Calculated properties

Formula & Space group & Functional & Result \\
\hline
Ta2CTe2 & R-3m & r2SCAN+rVV10 & Ta 5d PDOS at E_F (states/eV/Ta atom) 0.34; C 2p PDOS at E_F (states/eV/C atom) 0.019; Te 5s PDOS at E_F (states/eV/Te atom) 0.005; Te 5p PDOS at E_F (states/eV/Te atom) 0.15 \\
LaPt4Zn6 & P-6m2 & r2SCAN & La 5d PDOS at E_F (states/eV/La atom) 0.55; La 4f PDOS at E_F (states/eV/La atom) 0.061; Pt 5d PDOS at E_F (states/eV/Pt atom) 0.14; Zn 3d PDOS at E_F (states/eV/Zn atom) 0.007 \\
Ca4Au10In3 & Cmce & r2SCAN & Ca 3d PDOS at E_F (states/eV/Ca atom) 0.25; Au 5d PDOS at E_F (states/eV/Au atom) 0.053; In 5s PDOS at E_F (states/eV/In atom) 0.075; In 5p PDOS at E_F (states/eV/In atom) 0.51 \\
Fe2Zn11 & I-43m & r2SCAN & Fe 3d PDOS at E_F (states/eV/Fe atom) 1.28; Zn 3d PDOS at E_F (states/eV/Zn atom) 0.007 \\
Ir2NiLa2 & Immm & r2SCAN & La 5d PDOS at E_F (states/eV/La atom) 0.35; La 4f PDOS at E_F (states/eV/La atom) 0.034; Ni 3d PDOS at E_F (states/eV/Ni atom) 0.53; Ir 5d PDOS at E_F (states/eV/Ir atom) 0.24 \\
Ni2Cu2Zn3 & Cmmm & r2SCAN & Ni 3d PDOS at E_F (states/eV/Ni atom) 0.46; Cu 3d PDOS at E_F (states/eV/Cu atom) 0.073; Zn 3d PDOS at E_F (states/eV/Zn atom) 0.010 \\
MgAg3Cl8 & C2/m & r2SCAN+rVV10 & Ag 4d PDOS at E_F (states/eV/Ag atom) 0.51; Cl 3p PDOS at E_F (states/eV/Cl atom) 0.37 \\
Ga9Au2Sr3 & Immm & r2SCAN & Sr 4d PDOS at E_F (states/eV/Sr atom) 0.34; Au 5d PDOS at E_F (states/eV/Au atom) 0.088; Ga 4s PDOS at E_F (states/eV/Ga atom) 0.069; Ga 4p PDOS at E_F (states/eV/Ga atom) 0.23 \\